Calculated properties

| Crystal | System | Method | Offset ΔQ of the potential energy curve minima for charge states 0 and -1 [amu^½ Å] | ΔR_max between charge states 0 and -1 [Å] |
|---|---|---|---|---|
| baddeleyite-type hafnium dioxide | Rh incorporated on the Hf sublattice (Rh_{Hf}), spin magnetic moments of 1 and 0 μB in charge states 0 and -1, respectively | DD-r2SCAN | 1.50 | 0.11 |